{"compound": "yttrium gold silicide (Y₃Au₄Si₄)", "space_group": "Immm, no. 71", "system": "gold-197 Mössbauer spectra", "method": "r2SCAN", "quadrupole splitting ΔEQ of Au [mm/s]": -1.22, "electric field gradient Vzz at Au [×10²¹ V/m²]": -10.9, "EFG asymmetry parameter η at the Au site": 0.57}
{"compound": "Er", "space_group": "P6₃/mmc, no. 194", "method": "r2SCAN+D4", "remark": "4f moments left out", "spin contribution to the Er magnetic moment [μ_B]": 0.34, "observed": "ordered moment = 9 μB (hcp, for Er, neutron diffraction)"}
{"compound": "cubic ZrRh₃ (111)/orthorhombic Si₂N₂O (100)", "method": "r2SCAN+rVV10", "interface dipole Δ [eV]": -1.14}
{"compound": "strontium manganese arsenide (Sr₄MnAs₄)", "space_group": "P4₂/nmc, no. 137", "method": "r2SCAN + SOC", "Mn orbital magnetic moment (spin quantization axis along c) [μ_B]": 0.026, "As orbital magnetic moment (spin quantization axis along c) [μ_B]": 0.013, "Mn orbital magnetic moment (spin quantization axis along a) [μ_B]": 0.020, "As orbital magnetic moment (spin quantization axis along a) [μ_B]": 0.008}
{"compound": "TaMn2Pt", "space_group": "P4/mmm", "method": "r2SCAN", "EFG asymmetry parameter η at the Mn site": 0.09}
{"compound": "trigonal SiO₂ (101̄0)/cubic ZnS (110)", "method": "r2SCAN+rVV10 with HSE06 band edges", "valence band offset ΔEv (positive if lower in ZnS) [eV]": -2.47, "conduction band offset ΔEc (positive if lower in ZnS) [eV]": 1.99, "observed": "the interface of SiO2 with ZnS: valence band offset = 2.8 eV (ZnS's edge is the higher, (111) face)"}
{"compound": "Pnma Sn2S3(101) on I4/mmm Bi2O2Se(103)", "method": "r2SCAN+rVV10 with HSE06 band edges", "remark": "this method missed its lab check", "conduction band offset ΔEc (positive if lower in Bi₂O₂Se) [eV]": 1.04}
{"compound": "ZrO2", "space_group": "Pca21", "system": "Gd on Zr's site", "method": "r2SCAN with HSE06 band edges", "remark": "4f levels left out", "acceptor ionization energy (0/-1) [eV]": 0.72, "acceptor level (0/-1) below Ec [eV]": 4.77}
{"compound": "Pt (001)–NaTaO₃ (010) (orthorhombic perovskite structure) interface", "method": "r2SCAN+rVV10 with HSE06 band edges", "n-type Schottky barrier [eV]": 1.34}
{"compound": "HfAuZn2", "space_group": "P4/mmm", "method": "r2SCAN", "electric field gradient Vzz at Hf [×10²¹ V/m²]": 6.01, "Hf quadrupolar coupling magnitude [MHz]": 490, "highest-frequency Hf NQR line [MHz]": 105, "electric field gradient Vzz at Au [×10²¹ V/m²]": 7.52, "EFG asymmetry parameter η at the Au site": 0.00}
{"compound": "intermetallic La₂PtAuAl₆", "space_group": "P4mm, no. 99", "system": "gold-197 Mössbauer spectra", "method": "r2SCAN", "quadrupole splitting ΔEQ of Au [mm/s]": 0.11, "electric field gradient Vzz at Au [×10²¹ V/m²]": 1.04, "EFG asymmetry parameter η at the Au site": 0.00}
{"compound": "intermetallic La₃Ir₂Ga₃", "space_group": "Cmcm, no. 63", "system": "iridium-193 Mössbauer spectra", "method": "r2SCAN", "quadrupole splitting ΔEQ of Ir [mm/s]": 3.16, "electric field gradient Vzz at Ir [×10²¹ V/m²]": 18.1, "EFG asymmetry parameter η at the Ir site": 0.93}
{"compound": "ZnBaP₂O₇", "space_group": "P1̄, no. 2", "system": "positive charge carriers (holes)", "method": "HSE06 + SOC", "remark": "The holes are so heavy that they may hop rather than move in bands, which the calculation assumes", "thermoelectric power at 600 K and a carrier density of 1e+18 cm⁻³ [μV/K]": 775, "thermoelectric power at 600 K and a carrier density of 1e+19 cm⁻³ [μV/K]": 576, "thermoelectric power at 600 K and a carrier density of 1e+20 cm⁻³ [μV/K]": 378, "thermoelectric power at 600 K and a carrier density of 1e+21 cm⁻³ [μV/K]": 184}
{"compound": "C9H6AuClN3PS3", "space_group": "P-1", "system": "197Au Mössbauer spectrum", "method": "r2SCAN+rVV10", "quadrupole splitting ΔEQ of Au [mm/s]": -5.94, "electric field gradient Vzz at Au [×10²¹ V/m²]": -55.7, "EFG asymmetry parameter η at the Au site": 0.18}
{"compound": "tetragonal PbTiO3", "space_group": "P4mm", "system": "interstitial Fe, in the growth that favours it most", "method": "r2SCAN with HSE06 band edges", "remark": "further charges may be stable", "formation energy (charge +1, Fermi level at VBM) [eV]": 0.35}
{"compound": "potassium zinc arsenide (K₄ZnAs₂)", "space_group": "R3̄m, no. 166", "method": "r2SCAN + SOC", "remark": "The undoped crystal's own electrons and holes change the coefficient by 10 μV/K or more up to 10¹⁸ per cm³ at 900 K, and the second set's often at heavier doping and lower temperature too. Those values hang on the gap, and on giving electrons and holes the same relaxation time. r2SCAN usually makes a gap too narrow. HSE06 gives these bands a gap of 1.41 eV", "undoped electrical conductivity over relaxation time along the a axis at 600 K [×10¹⁸ per Ω m s]": 0.00018, "relaxation-time-normalized electrical conductivity of the undoped crystal parallel to the c axis at 600 K [×10¹⁸ per Ω m s]": 0.00020}